compound	space group	system	theory	remark	result
O1 Pd1 Rb2 Se1	Imm2, No. 44	[010], [001] shear strain component = +5.4%	PET-OMat-S (machine-learned potential)	-	minimum optical phonon frequency ω_min at the Γ point (imaginary modes negative) 45.02 1/cm
Fe2Ni2Ga	R-3m	on the lattice of Fe2Ni2Al	PBEsol	-	minimum optical phonon frequency ω_min at the Γ point (imaginary modes negative) 174.6 1/cm
Al1 Ta2 Zn1	Amm2, No. 38	-	PET-MAD-S 1.6 (machine-learned potential)	-	minimum optical phonon frequency ω_min at the Γ point (imaginary modes negative) 85.05 1/cm
Be1 Pb1 Sb2	I-42d, No. 122	under biaxial strain of +2% in the (100) plane	PBEsol	-	minimum optical phonon frequency ω_min at the Γ point (imaginary modes negative) 41.30 1/cm
Ag1 Cd1 H6 Ir1	F-43m, No. 216	-	PET-MAD-S 1.6 (machine-learned potential)	-	minimum optical phonon frequency ω_min at the Γ point (imaginary modes negative) -139.4 1/cm
Co1 Cr1 Fe1 Ga1	F-43m, No. 216	using the CrFeCoSi cell parameters	PBEsol	doubtful	minimum optical phonon frequency ω_min at the Γ point (imaginary modes negative) 226.0 1/cm
methane	C2/c, No. 15	at a pressure of 6 GPa	CHGNet 0.3.0+D3(BJ) (machine-learned potential)	-	minimum optical phonon frequency ω_min at the Γ point (imaginary modes negative) 111.2 1/cm
As1 B4 N2 P1	P3m1, No. 156	-	GFN1-xTB (tight binding)	-	minimum optical phonon frequency ω_min at the Γ point (imaginary modes negative) 128.3 1/cm
Sn1 Ti1	P63/mmc, No. 194	-	PBEsol	-	minimum optical phonon frequency ω_min at the Γ point (imaginary modes negative) 118.9 1/cm
In2 Pd3 Sc2	R-3m, No. 166	-	PBEsol	-	minimum optical phonon frequency ω_min at the Γ point (imaginary modes negative) 65.41 1/cm; phonon-limited in-plane resistivity ρab at room temperature 36.03 micro-ohm cm; phonon-induced electrical resistivity in the c direction at room temperature 16.24 micro-ohm cm; electron-phonon coupling parameter 0.225; electron mean free path at room temperature 11.14 nm
In3Al2GaN6	C2/m	-	PET-OMat-S (machine-learned potential)	-	minimum optical phonon frequency ω_min at the Γ point (imaginary modes negative) 122.6 1/cm
Sr4YSc7O16	Pm	at 4 GPa	r²SCAN	-	minimum optical phonon frequency ω_min at the Γ point (imaginary modes negative) 94.48 1/cm; mean high-frequency relative permittivity 4.162; orientationally averaged refractive index in the long-wavelength limit 2.040
Bi1 Cl6 Tl1	P312, No. 149	using the InBiCl6 cell parameters	SevenNet-0+D3(BJ) (machine-learned potential)	-	minimum optical phonon frequency ω_min at the Γ point (imaginary modes negative) 30.62 1/cm
AuCd-type NbPt	-	-	PBEsol	-	minimum optical phonon frequency ω_min at the Γ point (imaginary modes negative) 90.94 1/cm
Hf3 Se2	I4/mmm, No. 139	+1.5% axial strain along [110] at fixed cross-section	HSE06+D3(BJ)	-	minimum optical phonon frequency ω_min at the Γ point (imaginary modes negative) 79.64 1/cm
löllingite (iron diarsenide)	-	-	r²SCAN	-	minimum optical phonon frequency ω_min at the Γ point (imaginary modes negative) 134.8 1/cm